- NaLiNb$_2$O$_6$ (R3), at a pressure of 3 GPa: PET-OMAD-S+D3(BJ) (machine-learned potential) V/N 11 Å³/atom
- InGaAs$_2$N$_4$ (P3m1): DFT-PBE E$_{form}$ 0.5 eV/atom
- CuCo$_3$ (P$\bar{6}$m2), strained +1.12% in shear between [1$\bar{1}$00] and [0001]: DFT-PBE net magnetization 1.2 Bohr magnetons per atom
- ZnPbS$_2$ (P4mm): optB88-vdW (remark: without LO-TO splitting) highest phonon wavenumber at q = 0 (without LO–TO splitting) 247 cm-1
- Bi$_2$WO$_6$ (Aea2), uniaxial strain ∥ [001]: +1.6%, transverse dimensions constant: DFT-PBEsol harmonic mean of the directional hole effective masses 3.313 m0, strain-induced change in total energy 1.400 meV/atom, uniaxial normal stress (compression negative) 2.263 GPa
- hexagonal diamond Sn (P63/mmc): PET-MAD-S 1.6 (machine-learned potential) elastic constant C$_{44}$ 16.55 GPa
- delta-Pd$_2$Al$_3$ (P$\bar{3}$m1), -3% (11$\bar{2}$0) biaxial strain: DFT-PBEsol ε$_{zz}$ (z normal to the (11$\bar{2}$0) plane) 2.391 %
- GeSiO$_4$ (P2$_1$/c), under uniaxial strain of -0.5% in the [010] direction: rigid-ion Morse (force field) V/N 9 Å³/atom
- InCuO (Cmme): DFT-PBE a 6.020 Å, unit-cell edge length b 8.346 Å, lattice parameter c 4.480 Å, density ρ 5.735 g cm⁻³, average nearest-neighbour interatomic distance 2.022 Å
- NbO$_2$ (P4$_2$/mnm), using the VO$_2$ cell parameters: DFT-PBEsol density of states within about 0.2 eV of the Fermi energy 0.498 states/eV per atom
- WSi2 (P6/mmm): MACE-MPA-0 (machine-learned potential) energy relative to the MoSi$_2$-type phase 665.1 meV/atom
- MnSe (P6$_3$/mmc), at a pressure of 4 GPa: revPBE (remark: not the ground state) net magnetization 2.1 Bohr magnetons per atom
- Ni2Pt2GeSi3 (Pm), on the lattice of Ir2Pt2GeSi3: rSCAN density of states within about 0.2 eV of the Fermi energy 0.290 states/eV per atom
- InGa$_3$Al$_2$N$_6$ (P3m1), +2% (11$\bar{2}$0) biaxial strain: HSE06@PBE calculated direct band gap 1.912 eV
- TaWCB (P$\bar{6}$m2): PET-OMAD-S (machine-learned potential) Voigt–Reuss–Hill shear modulus 81.04 GPa, VRH Young's modulus 218.7 GPa, Poisson's ratio (Voigt–Reuss–Hill average) 0.349
- K$_3$TaNb$_2$O$_9$ (Cm): HSE06@PBE calculated E$_g$ 3.9 eV